* SbF3 (antimony(III) fluoride) (space group Ama2): GW (G₀W₀@r2SCAN) (remark: doubtful: the result may owe much to the strain of another method's geometry) R at 589 nm 5.615 %, index of refraction at 589 nm 1.621, index of refraction at 193 nm 1.946, extinction coefficient at 193 nm 0.000 [expt.: refractive index = 1.62 (at 589 nm, middle principal value)]
* InAl5PSb5 (space group P3m1): DFT (PBEsol) V/N 28.6 Å3/atom
* Co2MoPt (space group I4/mmm), under 5 GPa pressure: DFT-LDA magnetization M 0.00 μ_B/atom
* GaAl4N5 (space group I-4), +3% uniaxial strain along [110], other dimensions held: DD-r2SCANH computed direct band gap 5.354 eV
* AuCsTe (space group Cmcm): r2SCAN meta-GGA formation enthalpy -0.82 eV per atom
* Ca3In3Sn2VO14 (space group P321): DD-r2SCANH computed VBM–CBM gap 3.71 eV
* Ag5Ni (space group Cmmm), keeping the PdAg5 lattice: r2SCAN meta-GGA density of states N(E) averaged over approximately EF ± 0.2 eV 0.366 states/eV per atom
* CuF6Li3 (space group R3): DFT (PBEsol) V/N 9.6 Å3/atom
* ordered CuI0.75Cl0.25 (space group P-43m): GLLB-SC computed VBM–CBM gap 2.40 eV
* P4SO6 (space group P21/c): rMGGAC reciprocal of the direction-averaged inverse hole effective mass 1.111 m0
* FeGaMo2N (space group P4/mmm), keeping the Cr2FeGaN lattice: DFT-LDA (remark: doubtful: a control may not isolate what it is meant to, or may not be quite as described) magnetization M 0.24 μ_B/atom
* CdPd2Pt5 (space group I4/mmm): MACE-MPA-0 (machine-learned potential) (remark: without LO-TO splitting) ω_max(Γ) 185 cm⁻¹